DFT results

Within ωB97M-V/SMD//B3LYP-D4, the aqueous cleavage of the Si-O bond of Si(OH)₃-OSi(CH₃)₃ (a cluster model of a silylated oxide or low-k film) by water (3 further explicit waters, in pure water, associative path) (remark: this method missed its lab check) is found to have a Gibbs free energy of the reactant complex relative to the separated reactants at 25 °C of 12.1 kJ/mol, a relative free energy ΔG of the adduct IM1 at 25 °C (separated reactants taken as zero) of 99.0 kJ/mol, a relative Gibbs energy of the adduct INT2 (25 °C, separated reactants as zero) of 77.7 kJ/mol and a product-complex free energy at 25 °C, referenced to the free reactants of 26.6 kJ/mol.
Within HSE06 on r²SCAN geometries, an interstitial Au impurity in hydrogenated silicon nitride dielectric (amorphous SiN:H, [H] = 20 at.%) (charge 0, mean over cells' lowest sites) (remark: not checked against measurements; the glass is a bond-switching model; the guest binds to a flaw of the glass in some cells) is found to have an E_sol vs. isolated Au atom of -0.65 eV.
An O atom (bonded to 2 In, 1 Ga and 1 Zn; 3.77 Å from the defect) at interstitial H (charge -1; as H on metal; nearest metals Ga at 1.7 Å, In at 2.2 Å, Ga at 2.8 Å, Zn at 2.9 Å and In at 3.0 Å) in a-InGaZnO (In:Ga:Zn = 2:3:1) was studied in HSE06 on r²SCAN geometries (remark: such values missed their lab check; a learned potential made the glass; usually not the lowest form at this charge; includes a lasting rearrangement of the glass), where its ¹⁷O NMR quadrupolar coupling parameter C_Q equals -2.57 MHz.
perovskite-type CaTiO₃ in which cerium replaces 1 of the titanium atoms in 8 formula units (stress-free, space group P1, pseudocubic axes a ≤ b ≤ c, single domain at 0 K and fixed strain) was studied in r²SCAN+rVV10 with PBEsol's Born charges and ε∞ (remark: this method missed its lab check; the cell is polar, so this may be a frozen ferroelectric's response; r2SCAN+rVV10 overestimates undoped CaTiO3's permittivity), where its lowest principal static dielectric constant equals 56.9, its second-largest eigenvalue of the total (electronic + ionic) dielectric tensor equals 64.2 and its static dielectric constant εs (largest principal component) equals 69.9.
Chlorine at an interstitial site in ordered Mg₀.₁₂₅Zn₀.₈₇₅Se in F4̄3m, No. 216 (an ordered alloy) was studied in r²SCAN with HSE06 band edges (remark: a lower state may be missing; the host's gap may be too narrow), where its ε(+1/-1) − Ev equals 1.35 eV and its Ec − ε(+1/-1) equals 1.15 eV.
Within rev-vdW-DF2//r²SCAN+rVV10, the reaction Ni* + Cl* + HNMe2(g) → Ni(NMe2)* + HCl(g) at the added Ni atom (originally bonded to 4 Cl) on NiCl₂(101̄4) with a single NiCl₂ unit added (1.44 nm² cell) (remark: not checked against measurements; its electronic state is in doubt) is found to have a reaction energy of the ligand's uptake of 0.11 eV.
bismuth interstitial in amorphous La₂O₃ (mean over cells' lowest sites) was studied in r²SCAN+rVV10 on r²SCAN geometries (remark: not checked against measurements; a learned potential made the glass; charge or spin leaves the guest in some cells; a charge between them is left out, as it didn't stay on the guest), where its ε(+5/+3) − Ev equals 0.27 eV.
Within r²SCAN+rVV10, the ligand transfer F* + SOCl2 → Cl* + SOFCl, which hands Cl to the added Al atom (originally bonded to 5 F) on AlF₃/α-AlF₃(011̄2) with one AlF₃ unit added (1.92 nm² cell) (remark: this method missed its lab check on barriers; a lower path may exist; the barrier may be largely the molecule's release from another site) is found to have an intrinsic barrier from the adsorbed state of 2.70 eV, a transition-state energy relative to the separated reactants of 1.19 eV and a reverse activation barrier relative to the adsorbed products of 2.13 eV.